Simulation summary

stack of monoclinic ZrO2(010) between TiN(001) electrodes, interface (1) by DFT-PBEsol (remark: one small model of the interface; the same calculation in HSE06 failed its lab check on electron barriers) => EF − E_VBM of the oxide 3.27 eV
Ru(0001)/a-HfO2/Ru(0001) stack, interface (1) by DFT-HSE06 (remark: one small model of the interface; run without spin; this method failed its lab check on electron barriers) => EF − E_VBM of the oxide 3.22 eV
O-enriched W(110)/a-HfO2/W(110) stack (+6.2 O/nm²), interface (1) by DFT-PBEsol (remark: one small model of the interface; the same calculation in HSE06 failed its lab check on electron barriers) => EF − E_VBM of the oxide 3.04 eV
a stack of amorphous HfO2 and amorphous SiO2 between TiN(001) electrodes with 1.7 more O per nm², interface 1 (with the amorphous HfO2) by DFT-PBEsol (remark: one small model of the interface; the same calculation in HSE06 failed its lab check on electron barriers) => EF − E_VBM of the oxide 2.91 eV
a stack of amorphous HfO2 between TiN(111) electrodes with 5.2 more O per nm², interface 1 by DFT-HSE06 (remark: one small model of the interface; run without spin; this method failed its lab check on electron barriers) => EF − E_VBM of the oxide 4.97 eV
metal–insulator–metal stack of a-Ta2O5 between TiN(001) electrodes, with 5.2 more O atoms per nm², interface (1) by DFT-PBEsol (remark: one small model of the interface; the same calculation in HSE06 failed its lab check on electron barriers) => EF − E_VBM of the oxide 2.30 eV
a stack of amorphous SiO2 between TiN(001) electrodes with 1.7 more O per nm², interface 2 by DFT-HSE06 (remark: one small model of the interface; this method failed its lab check on electron barriers) => EF − E_VBM of the oxide 4.70 eV
metal–insulator–metal stack of a-Al2O3 between TiN(001) electrodes, with 5.2 more O atoms per nm², interface (2) by LAK (remark: one small model of the interface; the same calculation in HSE06 failed its lab check on electron barriers) => EF − E_VBM of the oxide 2.47 eV
stack of monoclinic HfO2(010) between Pt(111) electrodes, interface (2) by DFT-r2SCAN (remark: one small model of the interface; the same calculation in HSE06 failed its lab check on electron barriers) => EF − E_VBM of the oxide 2.47 eV
a stack of amorphous Al2O3 between W(110) electrodes with 6.2 more O per nm², interface 2 by DFT-r2SCAN (remark: one small model of the interface; the same calculation in HSE06 failed its lab check on electron barriers) => EF − E_VBM of the oxide 3.13 eV
metal–insulator–metal stack of a-SiO2 between TaN(001) electrodes, with 4.0 more O atoms per nm², interface (1) by DFT-HSE06 (remark: one small model of the interface; this method failed its lab check on electron barriers) => EF − E_VBM of the oxide 4.13 eV
Pt(111)/a-ZrO2/Pt(111) stack, interface (1) by DFT-HSE06 (remark: one small model of the interface; run without spin; this method failed its lab check on electron barriers) => EF − E_VBM of the oxide 2.14 eV
Mo(110)/a-Al2O3/Mo(110) stack, interface (1) by DFT-r2SCAN (remark: one small model of the interface; the same calculation in HSE06 failed its lab check on electron barriers) => EF − E_VBM of the oxide 2.84 eV
Ti3AlC(001)/a-HfO2/Ti3AlC(001) stack, interface (1) by DFT-r2SCAN (remark: one small model of the interface; the same calculation in HSE06 failed its lab check on electron barriers) => EF − E_VBM of the oxide 3.54 eV
a stack of monoclinic HfO2(001) between TaN(001) electrodes, interface 1 by DFT-HSE06 (remark: one small model of the interface; this method failed its lab check on electron barriers) => EF − E_VBM of the oxide 4.72 eV
a stack of monoclinic HfO2(010) between Mo(110) electrodes with 5.6 more O per nm², interface 1 by LAK (remark: one small model of the interface; the same calculation in HSE06 failed its lab check on electron barriers) => EF − E_VBM of the oxide 3.34 eV